Computed values

Q: What does DFT-r2SCAN give for amorphous Si76C24 (2.550 g/cc) (remark: a learned potential made the glass)?
A: The ε(0) is 15.8.

Task: estimate the DFT-r2SCAN result for amorphous Al94Si6 oxide (remark: a learned potential made the glass).
Answer: ε(0) 8.95